Simulation summary

H interstitial defect in a low-density amorphous InGaZnO4 network (5.53 g cm⁻³), mean over 5 sites with 1 Ga + 2 Zn around the hydroxyl's O by HSE (remark: a learned potential made the glass; not checked against measurements) => lowest single-hop barrier (charge +1, the proton moves to another O) 0.42 eV